| Compound | Case | Theory | Remark | Trap energy E<sub>T</sub> − E<sub>V</sub> for the +1/0 transition, with respect to the a-In<sub>2</sub>O<sub>3</sub> valence band [eV] | Trap energy E<sub>T</sub> − E<sub>V</sub> for the 0/-1 transition, with respect to the a-In<sub>2</sub>O<sub>3</sub> valence band [eV] |
|---|---|---|---|---|---|
| V_O + N near the interface of a-HfO<sub>2</sub> on a-In<sub>2</sub>O<sub>3</sub> | 1.0 Å deep in a-HfO<sub>2</sub>, measured from interface 1 | DFT (r2SCAN) | one site in one model; a metastable level in HSE06; the same calculation in HSE06 missed its lab check | 0.86 | 0.90 |